- monoclinic Be3HgS4 [Cm, no. 8]: PBE cell volume per atom 17.3 Å³ per atom